Formula & Case & Functional & Remark & IAO atomic charge of zirconium in the electronic ground state [e] \\
\hline
orthorhombic Hf$_{0.5}$Zr$_{0.5}$O$_{2}$(100) film on an amorphous SiO$_{2}$ substrate & Zr atom (bonded to 7 O at 2.10 to 2.27 Å; 2.8 Å from the defect's centre; 4.1 Å into the orthorhombic Hf0.5Zr0.5O2 from the interface) at interstitial H (charge +1; 3.9 Å into the orthorhombic Hf0.5Zr0.5O2 from the interface) in a stack & HSE06 & one small model of the interface; the alloy is an ordered stand-in & 1.62 \\